Calculated properties

compound & theory & nearest-neighbour distance to Ru at the preferred adsorption site [Å] & adatom height at the lowest-energy site, relative to the outermost atom of the clean surface [Å] & net atomic charge from Bader analysis at the most stable site [e] & magnitude of the adatom's Hirshfeld magnetic moment (spin only) at the lowest-energy site [μB] \\
\hline
a single Pt adatom on Ru(10-10) & DFT-PBEsol & 2.59 & 1.53 & -0.38 & 0.00 \\